Computed values

| crystal | space group | system | theory | remark | result |
|---|---|---|---|---|---|
| alpha-tin(II) oxide | P4/nmm | substitutional Nb impurity at the Sn site | DD-RSH-CAM + a hydrogenic model with r2SCAN's band mass | an unsure finite-size correction; less sure for a partly filled d or f shell; the host's gap may be too wide; this method missed its lab check | trap level Et − Ev (1+/0) 0.55 eV |
| amorphous C₉₆H₅₄ (a-C:H, [H] = 36 at.%) | - | reaction C-C + HBr → C-Br + H-C of one molecule with one C-C bond, scission of a representative 1.58 Å C–C bond, attacked end attached to 2 H and 2 C, leaving end to 1 H and 3 C at 101°, 106° and 113° relative to the scissile bond | transition-state theory on r2SCAN+rVV10 | not checked against measurements; the glass is a bond-switching model; the highest of 2 saddles; no tunnelling or back reaction | log10 of the frequency factor in s⁻¹ at 900 °C, zero-point term included 13.0 |
| amorphous indium gallium zinc oxide with an atomic ratio of In:Ga:Zn = 1:2:1 | - | Ga atom (bonded to 4 O; 3.64 Å from the defect) at an O vacancy holding two H (charge +2; as one H on metal and a hydroxyl; the missing O was bonded to 2 Ga and 1 Zn; nearest metals Ga at 1.6 Å, Zn at 2.7 Å, Ga at 2.8 Å, Ga at 2.8 Å and Ga at 3.1 Å) | DFT (r2SCAN) | such values missed their lab check; a learned potential made the glass; the sign means little, as η is near 1 | ⁷¹Ga quadrupole coupling constant (C_Q) -18.8 MHz; electric field gradient asymmetry parameter 0.92 |
| amorphous GaZnO_x (Ga/Zn = 2/1) | - | Zn atom (bonded to 4 O; 3.55 Å from the defect) at an O vacancy with one H 2.8 Å away (charge -1; as H on metal; the missing O was bonded to 2 Ga and 1 Zn; the metals nearest to the vacant site are Ga at 1.5 Å, Ga at 1.5 Å, Zn at 2.6 Å, Ga at 3.5 Å and Zn at 3.5 Å) | DFT (r2SCAN) | not checked against measurements; a learned potential made the glass; metals trap two of the electrons; without the cell's charged background, about 0.2 eV higher per unit of positive charge; with the core hole its sign may differ | initial-state chemical shift of the Zn 1s binding energy from its mean in the defect-free film -0.23 eV; initial-state contribution to the Zn 1s binding energy shift, referenced to the same atom with no defect present 0.15 eV |
| Gd:ZrO₂ in the antipolar Pbca phase, 12.5 cation% Gd, with compensating V_O on 3.12% of O sites | - | epitaxially strained to the (111) plane of the polar phase at +2% biaxial strain, in its own lowest-energy orientation, single Zr₂₈Gd₄O₆₂ SQS | HSE06 on r2SCAN+rVV10 geometries | not checked against measurements; 4f levels left out | calculated E_gap (counting any defect levels) 5.24 eV |
| bare tetragonal SrTiO3(001), TiO2-ended | - | ordered monolayer of the phosphonic acid C18H39O3P (R-PO(OH)2 → RPO3H* + H*, R = octadecyl, H* on a surface anion), molecular coverage 2.2 nm⁻², 2 per periodic cell | r2SCAN+rVV10 on rev-vdW-DF2 geometries | not checked against measurements | SAM formation energy per molecule vs the unfunctionalized surface and gas-phase precursor (negative if exothermic) -4.59 eV |
| c-diindium trioxide | - | complex formed by an interstitial H atom and a substitutional C impurity at the O site, charge 0, spin 1/2, about C1 symmetry, nucleus: H with 1 C at 1.10 Å, part of the defect, 1.1 Å from the atom with the most spin | hybrid DFT (HSE06) | this charge is never the stable one | ¹H Fermi contact coupling -38.2 MHz; ¹H anisotropic hyperfine constant b (A∥ = a + 2b) -15.8 MHz; net spin within the atom's Voronoi cell 0.066 electrons; s contribution to the site's PAW-sphere spin magnetisation -0.009 electrons; l = 1 component of the spin population in the atom's PAW sphere 0.006 electrons |
| Mg-doped 3C-SiC (F-43m) with 6.25% of the Si sites substituted (3.0×10²¹ cm⁻³) | - | periodic dopants in charge state q = 0, undoped lattice parameters from r2SCAN, w/o SOC | TASK on r2SCAN geometries | not checked against measurements; its carriers are neither clearly free nor bound; the valence band edge is ill-defined | ΔE on doping, lowest split VBM level (minority spin) -0.385 eV; spectral weight of the lowest minority-spin level formed by the splitting of the top of the valence band 45 %; shift due to doping of the second-lowest minority-spin level arising from the splitting of the valence band maximum (VBM) 0.687 eV; 2nd-lowest Ev sublevel spectral weight (minority spin) 51 % |
| clean InN(0001) 2x2, In adatom model | - | reaction Si2H6(g) → SiH3* + SiH3* (dissociative adsorption; SiH3 goes to the In adatom and SiH3 to the In rest atom) at an adatom and the nearest rest atom (bare In and bare In), A = 1.30 nm² per surface cell | RPBE//r2SCAN+rVV10 | r2SCAN+rVV10 missed its lab check on barriers; a lower path may exist; its electronic state is in doubt; the surface has already gained unpaired spins | forward reaction barrier from the adsorbed state 0.94 eV; energetic span of the reaction path (largest rise from any state to a later one) 1.06 eV |
| amorphous indium gallium zinc oxide with an atomic ratio of In:Ga:Zn = 1:4:1 | - | O atom (bonded to 3 Ga at 1.79 to 1.95 Å), non-defective cell, melt-quench realization 4 | HSE06 on r2SCAN geometries | such values missed their lab check; a learned potential made the glass | nuclear quadrupole coupling constant C_Q of ¹⁷O 5.33 MHz |
| O diffusion along the coincidence interface of Mo(110) with N-terminated wurtzite AlN(000-1) | - | matched at 6:5 surface cells, rotated by 19.5°, AlN strained by 1.4% and -0.6% | DFT (PBEsol) | the same calculation in r2SCAN missed its lab check; an idealized interface | activation energy for migration of interstitial O along [1̄11] 1.81 eV; activation energy for migration of interstitial O along [11̄2] 1.81 eV |
| the reaction Ni(acac)2(g) + 4/3 Al(CH3)3(g) → Ni(s) + 4/3 Al(acac)(CH3)2(g) + 2/3 CH3C(CH2)OH(g) + 7/6 C2H4(g) + 1/3 CO2(g) | - | acac: acetylacetonate | CCSD(T) with measured sublimation enthalpies | - | enthalpy of reaction at 298 K -2.02 eV |
| aluminium nitride | - | complex formed by a substitutional C impurity at the N site and a substitutional Be impurity at the Al site, charge +4, C1 symmetry, local vibrational mode: the 2nd highest of 3, shared by the defect's Be and C | DFT (r2SCAN) | - | ¹²C→¹³C isotope shift of the harmonic frequency for the defect's C atom -21.3 cm⁻¹ |
| cubic nickel disilicide | Fm3̄m | interstitial Ge atom | RPBE on r2SCAN geometries | not checked against measurements; it pushes an atom of Si off its site | heat of solution of Ge from bulk germanium 3.92 eV |
| amorphous InGaZnO4 with 6.9 OH per nm² | - | gain peak (mostly the Si-H stretch of SiH2 bonded to two O; the higher in wavenumber of 2 such) in the infrared difference spectrum (after less before, reacting groups only, field normal to the surface, 20 cm-1 line width) of the step O-H* + O-SiH2(NHtBu)* → (O)2SiH2* + tBuNH2 (earlier: SiH2(NHtBu)2 binds at O-H and loses NHtBu as tBuNH2), 1.2 nm² cell | r2SCAN+rVV10 | such values missed their lab check in r2SCAN+rVV10; one small patch, and a learned potential made the glass; the product may have lower forms | harmonic wavenumber 2213 cm⁻¹ |
| a shorted capacitor of polar (Pca21) Hf0.5Zr0.5O2 (111) between Pt(111) electrodes | - | 6 cation planes thick, ordered alloy, fcc Pt strained to fit the film, abrupt single-domain model, polarization counted from cubic fluorite, with 1/2 O removed for each outermost cation at its top interface, at the top electrode | r2SCAN+rVV10 | this method missed its lab check; an electrode reconstructed; includes any change in the interface's bonding | n-type SBH difference between polarization states (away from minus toward the electrode) -0.06 eV; effective screening length -0.008 Å |
| reaction MoCp(CO)2(NO)* → Mo(cyclo[CCHCHCHCH])(CO)2(NO)* + H* on Mo(110) precovered with 4.6 NH per nm² | - | in-plane cell area 1.75 nm² | harmonic transition-state theory on rev-vdW-DF2 | this method missed its lab check on clean surfaces' barriers; an adsorbed state may be short-lived; the barrier may be far too high, as the path may not begin at the reactant's lowest pose; may be too fast, as any rise to the separated fragments isn't counted | base-10 logarithm of the forward reaction rate constant in s⁻¹ at 200 °C 2.2; base-10 logarithm of the forward reaction rate constant in s⁻¹ at 300 °C 4.2; base-10 logarithm of the forward reaction rate constant in s⁻¹ at 400 °C 5.6 |
| amorphous InZnO_x (In/Zn = 1/5) | - | Zn atom (bonded to 4 O at 1.95 to 2.01 Å), non-defective cell, melt-quench realization 4 | DFT (r2SCAN) | such values missed their lab check; a learned potential made the glass | C_Q (e²qQ/h) of ⁶⁷Zn 15.5 MHz; electric field gradient asymmetry parameter 0.74 |
| BN | F-43m | O on N's site next to Si on B's site, in its lowest form at each charge | DFT (r2SCAN) | the pair may not be bound; not checked against measurements | lowest principal value of the elastic dipole tensor for q = +2, EF = E_VBM (positive = expansive) 16.4 eV; elastic dipole tensor, middle principal component, q = +2, EF at VBM, positive if the defect expands the lattice 20.9 eV; maximum principal elastic dipole, charge +2, EF − E_VBM = 0 (positive for expansion) 20.9 eV |
| reaction Al(CH3CH(CH2)CH3)3Cl* + Cu* → Al(CH3CH(CH2)CH3)2Cl* + Cu(CH3CH(CH2)CH3)* on Al/Cu-terminated θ-CuAl2(101) | - | - | harmonic transition-state theory on RPBE//rev-vdW-DF2 | a bond is so stretched that an adsorbate may be little more than its pieces; only an estimate, as no saddle converged | log10 kb (s⁻¹ per site, unit coverages) at 300 °C 5.2 |
| near-interface Ga dangling bond (3 × N back bonds) with SH added, SiO₂ on polar Al₀.₂₅Ga₀.₇₅N faces | - | 0.6 Å into Al₀.₂₅Ga₀.₇₅N from its metal-face (0001) plane, which forms interface 1 with SiO₂ | hybrid DFT (HSE06) | one site in one model; the site was built around H, so may be tight; a lower structure may be missing; the passivant also bonds to other atoms; a nearby site is lower; a lower state of another sort isn't counted; its depth differs with its charge; not checked against measurements | passivation reaction energy (negative if exothermic) exchanging atoms with orthorhombic S8 and H2 molecules (Fermi level at mid-gap of Al0.25Ga0.75N) 0.01 eV; passivation energy ΔE_pass with H₂S as precursor and 1/2 H₂ as by-product (negative = exothermic), EF at midgap of Al₀.₂₅Ga₀.₇₅N 0.44 eV |
| TaNBr₄* dissociation into TaBr₄* and N* on the N-terminated ε-TaN(101̄1) surface | - | - | rev-vdW-DF2 | a lower path, on which other bonds change too, may exist | dTS(Ta-N), breaking bond 3.38 Å; transition-state imaginary-mode wavenumber with immobile slab atoms, sign dropped 151 cm⁻¹; net Bader charge of the adsorbate at the transition state -1.71 e; ZPE difference between transition state and initial state -0.03 eV |
| amorphous InGaO_x (In/Ga = 2/1) | - | O atom (bonded to 1 In and 3 Ga; 3.35 Å from the defect) at interstitial H (charge -1; as H on metal; nearest metals In at 1.7 Å, In at 2.7 Å, In at 2.9 Å, In at 3.3 Å and In at 3.4 Å) | DFT (r2SCAN) | not checked against measurements; a learned potential made the glass; usually not the lowest form at this charge; includes a lasting rearrangement of the glass; without the cell's charged background, about 0.2 eV higher per unit of positive charge; with the core hole its sign may differ | initial-state chemical shift of the O 1s binding energy from its mean in the defect-free film 0.74 eV; initial-state contribution to the O 1s binding energy shift, referenced to the same atom with no defect present 0.02 eV |
| amorphous InGaO_x (In/Ga = 1/2) | - | Ga atom (bonded to 4 O at 1.87 to 1.91 Å), non-defective cell, melt-quench realization 5 | HSE06 on r2SCAN geometries | such values missed their lab check; a learned potential made the glass | ⁷¹Ga quadrupole coupling constant (C_Q) 12.5 MHz |
| In-site-doped InSb (F-43m) with 4.5×10²⁰ C atoms per cm³ (3.12% of that sublattice) | - | ordered doping with neutral centers, lattice parameters constrained to undoped r2SCAN+rVV10 values, excluding spin-orbit coupling | LAK on r2SCAN geometries | not checked against measurements; its carriers are neither clearly free nor bound | ΔEV on doping (host-core aligned) -0.027 eV; spectral weight retained by the valence band edge 95 %; C-projected weight of the valence-band edge 0.4 %; Ev(minority spin) − Ev(majority spin) 0.004 eV |
| t-phase (P42/nmc) ZrO₂(100) capacitor with shorted top and bottom Ni(001) electrodes | - | 8-cation-layer film on the polar-phase lattice, indexed pseudocubically, 4-fold axis in the plane parallel to the polar phase's long axis, fcc Ni coherently strained to the film, sharp interfaces, monodomain | PBEsol on r2SCAN+rVV10 geometries | not checked against measurements | magnitude of the film's internal electric field along the surface normal 0.0 MV/cm |
| gas-phase abstraction Ti(CH3)2Cp2 + CH3 → Ti(CH2)(CH3)Cp2 + CH4 | - | - | r2SCAN-D4//ωB97X-D3(BJ) | the same calculation in ωB97M-V missed its lab check on activation energies | ΔH‡(298 K) relative to separated reactants on the doublet surface 21.8 kJ/mol |
| the reaction Si2H6* → SiH3SiH2* + H* on Si-terminated tetragonal MoSi2(112) precovered with 8.1 Cl per nm² | - | 1.24 nm² cell | harmonic transition-state theory on r2SCAN+rVV10//rev-vdW-DF2 | the same calculation in rev-vdW-DF2 missed its lab check on clean surfaces' barriers; the surface itself rearranges; the layer has a lower arrangement that the search missed; the saddle has no imaginary mode on a rigid slab; the layer rearranges into a higher form than its reference, and a lower one may exist; may include a further rebuilding of the surface | base-10 logarithm of the forward reaction rate constant in s⁻¹ at 200 °C 2.9; base-10 logarithm of the forward reaction rate constant in s⁻¹ at 300 °C 4.3; base-10 logarithm of the forward reaction rate constant in s⁻¹ at 400 °C 5.3 |
| OH⁻ attack on Si(SiH₃)₂(OH)-H (a cluster representing silicon) with Si–H cleavage in water | - | associative pathway, 3 additional explicit waters, etchant concentration 1 mol/L | r2SCAN-D4/SMD//B3LYP-D4 | this method missed its lab check; in ωB97M-V/SMD it lies below a neighboring minimum, so is no barrier from that side | Gibbs energy ΔG of transition state 3 (hydrogen transfer step) with respect to infinitely separated reactants at 25 °C 9.7 kJ/mol |
| elementary step Ta(CH₃)₃Cl₂(ads) + Si(ads) → Ta(CH₃)₃Cl(ads) + SiCl(ads) on Si-terminated TaSi₂(101̄2) at a precoverage of 11.8 Si nm⁻² | - | in-plane cell area 1.53 nm² | r2SCAN+rVV10//rev-vdW-DF2 | the same calculation in rev-vdW-DF2 missed its lab check on clean surfaces' barriers; the surface itself rearranges; the saddle has no imaginary mode on a rigid slab; the barrier may be too low, as DFT didn't follow the whole path; DFT didn't follow the whole path | transition-state energy relative to the separately adsorbed reactants 1.16 eV |
| Si(110) surface with all other surface sites capped by H | - | reaction SiH3CH3(g) → SiH3* + CH3* (dissociative adsorption) at two top atoms that face each other across a trough (bare Si and bare Si), A = 1.25 nm² per surface cell | RPBE//r2SCAN+rVV10 | r2SCAN+rVV10 missed its lab check on barriers | forward reaction barrier from the adsorbed state 0.85 eV; ETS − E(separated reactants) 0.96 eV; Ea,rev 2.47 eV; energetic span of the reaction path (largest rise from any state to a later one) 0.96 eV |
| HCN* → CH* + N* on Si-terminated tetragonal WSi₂(112) with 12.1 N/nm² preadsorbed | - | in-plane cell area 1.24 nm² | harmonic transition-state theory on rev-vdW-DF2 | this method missed its lab check on clean surfaces' barriers; the layer has a lower arrangement that the search missed; the barrier may be too high, as the path starts above the reactants' lowest state; the saddle has no imaginary mode on a rigid slab; the surface itself rearranges; counts from the reactant's rearranged layer; the top may be too high, as its layer is in a higher form than the reactant's; may include a further rebuilding of the surface; a lower path, on which other bonds change too, may exist; the barrier may be too low, as DFT didn't follow the whole path; any barrier to entering the layer is left out | log10 of the reactive uptake coefficient at 300 °C, excluding site blocking by the layer -2.3 |